ordered TaS₀.₇₅Se₁.₂₅ (Pm); optB88-vdW (remark: doubtful: it includes the strain energy of another functional's geometry); energy of formation: -1.0 eV per atom
ordered NiGe₀.₅Si₀.₅ (P2₁); GGA-PBE; energy of formation: -0.3 eV per atom
PbGe5C2 (P3m1); rev-vdW-DF2; energy of formation: 1.1 eV per atom
Ge₂Sc₂Te₅ (P3̄m1); LDA (remark: doubtful: it includes the strain energy of another functional's geometry); energy of formation: -0.7 eV per atom
Co₃Ag (P6̄m2); r²SCAN (remark: doubtful: it includes the strain energy of another functional's geometry); energy of formation: 0.3 eV per atom
As₅P₃O₁₂ (P1); PBE+D3(BJ); energy of formation: -1.4 eV per atom
CrTiHfN₃ (P3m1); LDA (remark: doubtful: it includes the strain energy of another functional's geometry); energy of formation: -1.9 eV per atom
Ti₃W₂VN₆ (Amm2); rev-vdW-DF2; energy of formation: -1.4 eV per atom